Calculated properties

r2SCAN gives Ba₅SrIn₃ in P6₃/mcm a resistivity times mean free path along worst axis of 34.7 ×10⁻¹⁶ Ω m². r2SCAN gives NbNi9Ge2 in P4/mmm a resistivity times mean free path along worst axis of 74.3 ×10⁻¹⁶ Ω m². r2SCAN predicts that TaRuSi in Ima2 has a resistivity times mean free path along worst axis of 61.2 ×10⁻¹⁶ Ω m². r2SCAN predicts that Sr2Au5Ga2 in P4/mmm has a resistivity times mean free path along worst axis of 19.6 ×10⁻¹⁶ Ω m².